Computed values

Ag2HgSeBr2 (Cmc21) was studied in r2SCAN+rVV10, where its formation energy from the elements equals -0.36 eV/atom.
SrHgSn2O6 (Pmn21) was studied in r2SCAN, where its formation energy from the elements equals -1.83 eV/atom.
Ca3TlAs3 (Pnma) was studied in r2SCAN, where its formation energy from the elements equals -1.05 eV/atom.
Within r2SCAN, Li3Pt2H3 (I4/mmm) is found to have a formation energy from the elements of -0.49 eV/atom.
Within r2SCAN, BiTaSe2 (P-6m2) is found to have a formation energy from the elements of -0.65 eV/atom.
YAg2Si2 (I4/mmm) was studied in r2SCAN, where its formation energy from the elements equals -0.42 eV/atom.
Rb5Bi4 (C2/m) was studied in r2SCAN+rVV10, where its formation energy from the elements equals -0.48 eV/atom.
Within r2SCAN, NiTi2S4 (C2/m) is found to have a formation energy from the elements of -1.33 eV/atom.
Within vdW-DF3-opt2, ZrTeI (Pmmn) is found to have a formation energy from the elements of -0.93 eV/atom.
Ca4Ge3Si2O14 (P321) was studied in r2SCAN, where its formation energy from the elements equals -2.70 eV/atom.
RbCuTeO3 (P21/m) was studied in r2SCAN, where its formation energy from the elements equals -1.17 eV/atom.
Within r2SCAN, KNaTiO3 (I4mm) is found to have a formation energy from the elements of -2.59 eV/atom.
Within r2SCAN+U+rVV10, KMnCl3 (Pm-3m) is found to have a formation energy from the elements of -1.89 eV/atom. In experiments on KMnCl3 (phase not stated), the formation enthalpy is -223.4 kcal/mol (298 K, solution calorimetry).
Within r2SCAN, CaPb4(PO4)3(OH) (P3) is found to have a formation energy from the elements of -2.18 eV/atom.
Within r2SCAN+rVV10, LiAuTe (P63mc) is found to have a formation energy from the elements of -0.53 eV/atom.
Y2Cu2Cd (P4/mbm) was studied in r2SCAN, where its formation energy from the elements equals -0.31 eV/atom.